Calculations on water attack on cluster-modeled SiGe (Si(OH)2F-GeH3) with Si-Ge bond rupture in aqueous solution (3 further explicit waters, in pure water, associative path) with ωB97M-V/SMD//B3LYP-D4 (remark: this method missed its lab check) yield an electronic complexation energy (reactant complex minus separated reactants) of -40.1 kJ mol⁻¹, an E_elec rel. to isolated reactants (TS1, Si-O formation, 2 × H transfer) of 12.1 kJ mol⁻¹, an electronic energy of intermediate 1 (adduct) referenced to the infinitely separated reactants of -8.2 kJ mol⁻¹, an electronic energy of the second saddle point (Si-Ge breaking) relative to the separated-reactant asymptote of 22.4 kJ mol⁻¹, an electronic energy of the post-cleavage intermediate Int2 (new ligand on the central atom) relative to the separated-reactant asymptote of 3.3 kJ mol⁻¹ and a ΔE(TS3, H transfer) relative to isolated reactants of 5.1 kJ mol⁻¹. With ωB97M-V/SMD//B3LYP-D4, we obtain for the aqueous cleavage of the Ge-O bond of Ge(GeH3)3-OGeH3 (a cluster model of germanium's native oxide) by acid hydrolysis with H3O⁺ (3 further explicit waters, etchant at 1 mol/L, associative path) (remark: this method missed its lab check) an electronic complexation energy (reactant complex minus separated reactants) of -55.5 kJ mol⁻¹, an electronic energy of the adduct intermediate relative to the separated reactants of -48.3 kJ mol⁻¹, an electronic energy of TS2 (Ge-O bond cleavage and H transfer) relative to the separated reactants of -33.4 kJ mol⁻¹ and an electronic energy change from the isolated reactants to the product complex of -52.8 kJ mol⁻¹. With ωB97M-V/SMD//B3LYP-D4, we obtain for aqueous oxidation of an edge Si(OH)F-Si linkage in an H-terminated 10-atom Si cluster that represents the (100) surface, by H2O2 in the presence of HCl (3 further explicit waters, etchant at 1 mol/L, its parts already together, multistep oxidation) (remark: this method missed its lab check) an electronic complexation energy (reactant complex minus separated reactants) of -43.7 kJ mol⁻¹, an E_elec rel. to isolated reactants (TS1, Si-O formation, 2 × H transfer) of 1.5 kJ mol⁻¹, an electronic energy of the adduct intermediate relative to the separated reactants of -1.5 kJ mol⁻¹, an electronic energy of the second transition state relative to the separated reactants (Si-O forms, Si-Si breaks, O-O breaks and 2 H transfers) of 22.4 kJ/mol and an electronic energy change from the isolated reactants to the product complex of -574.8 kJ mol⁻¹. Calculations on Ge-H bond oxidation by H2O2 in water (SiGe cluster model Ge(SiH3)(OH)2-H) (3 further explicit waters, etchant at 1 mol/L, multistep oxidation) with ωB97M-V/SMD//B3LYP-D4 (remark: this method missed its lab check) yield an electronic complexation energy (reactant complex minus separated reactants) of -43.8 kJ mol⁻¹, an E_elec rel. to isolated reactants (TS1, Ge-O formation, 2 × H transfer) of 27.2 kJ mol⁻¹, an electronic energy of the adduct intermediate relative to the separated reactants of 21.2 kJ mol⁻¹, a SCF energy of TS2 relative to the separated reactants, H-O bond making with Ge-H and O-O bond rupture of 90.6 kJ mol⁻¹ and an electronic energy change from the isolated reactants to the product complex of -430.9 kJ mol⁻¹. Calculations on Si–N bond cleavage in the silicon nitride cluster model Si(NHSiH3)2(NH2)-NHSiH3 by HF with HCl in aqueous solution (3 further explicit waters, etchant at 1 mol/L, its parts already together, associative path) with ωB97M-V/SMD//B3LYP-D4 (remark: this method missed its lab check) yield an electronic complexation energy (reactant complex minus separated reactants) of -99.5 kJ mol⁻¹, an electronic energy of the first transition structure (Si–F formation accompanied by H transfer) measured from the reactants at infinite separation of -89.4 kJ mol⁻¹, an electronic energy of intermediate 1 (adduct) referenced to the infinitely separated reactants of -143.7 kJ mol⁻¹, a ΔE_elec of the H-transfer transition state TS2 vs. separated reactants of -129.6 kJ mol⁻¹, an E_elec rel. to isolated reactants (2nd intermediate, adduct) of -168.7 kJ mol⁻¹ and an Eel(INT3, adduct) − Eel(separated reactants) of -168.1 kJ mol⁻¹. With ωB97M-V/SMD//B3LYP-D4, we obtain for the aqueous cleavage of the B-O bond of B(OH)2-OSi(OH)3 (a cluster model of borosilicate glass) by water (1 further explicit water, in pure water, associative path) (remark: this method missed its lab check) an electronic complexation energy (reactant complex minus separated reactants) of -37.9 kJ mol⁻¹, an electronic energy ΔE of the first TS (formation of the boron-oxygen bond) with the isolated reactants as zero of -10.8 kJ mol⁻¹, an electronic energy of the adduct intermediate relative to the separated reactants of -14.6 kJ mol⁻¹, an Eel(TS2, B–O breaking and 2 H transfers) − Eel(separated reactants) of 36.9 kJ mol⁻¹ and an electronic energy change from the isolated reactants to the product complex of -37.3 kJ mol⁻¹. Calculations on the aqueous cleavage of the Ge-Ge bond of GeH2(GeH3)-GeH3 (a cluster model of germanium) by HF2⁻ (4 further explicit waters, etchant at 1 mol/L, direct path with no adduct) with ωB97M-V/SMD//B3LYP-D4 (remark: this method missed its lab check) yield an electronic complexation energy (reactant complex minus separated reactants) of -25.2 kJ mol⁻¹ and an electronic energy of the intermediate (bond cleaved, new group on the center) relative to the separated reactants of 96.7 kJ mol⁻¹. Calculations on the wet-etch step in which aqueous H2O2 breaks the Ti-O bond of the TiO2 cluster model Ti(OH)3-OTi(OH)3 while keeping its own O-O bond (3 further explicit waters, etchant at 1 mol/L, a path on which the metal first binds the new group) with ωB97M-V/SMD//B3LYP-D4 (remark: this method missed its lab check; includes the metal's uptake of water; the metal may hold too few waters; forms with a further bridge, which can be much lower, were left out) yield an electronic complexation energy (reactant complex minus separated reactants) of -84.2 kJ mol⁻¹, an electronic energy ΔE of the first TS (formation of the titanium-oxygen bond) with the isolated reactants as zero of -68.3 kJ mol⁻¹, an electronic energy of the first intermediate (bond intact, new non-water ligand on the metal) relative to the separated reactants of -78.3 kJ mol⁻¹, a ΔE_elec of the H-transfer transition state TS2 vs. separated reactants of -66.0 kJ mol⁻¹, an Eel(INT2) − Eel(separated reactants) with the bond intact and a new non-H2O ligand on the metal of -100.9 kJ mol⁻¹ and a ΔE(TS3, H transfer) relative to isolated reactants of -93.2 kJ mol⁻¹. With ωB97M-V/SMD//B3LYP-D4, we obtain for Si–N bond cleavage in the silicon nitride cluster model Si(NH2)2(OH)-NH2 by HF with HCl in aqueous solution (3 further explicit waters, etchant at 1 mol/L, its parts already together, associative path) (remark: this method missed its lab check) an electronic complexation energy (reactant complex minus separated reactants) of -112.5 kJ mol⁻¹, an electronic energy ΔE of the first TS (formation of the silicon-oxygen bond) with the isolated reactants as zero of -95.8 kJ mol⁻¹, an electronic energy of intermediate 1 (adduct) referenced to the infinitely separated reactants of -148.4 kJ mol⁻¹, an electronic energy ΔE of the second TS (transfer of 2 H) measured from the separated reactants of -109.7 kJ mol⁻¹, an E_elec rel. to isolated reactants (2nd intermediate, adduct) of -182.3 kJ mol⁻¹ and an E(TS3) − E(separated reactants) for the step with 2 H transfers of -160.9 kJ mol⁻¹.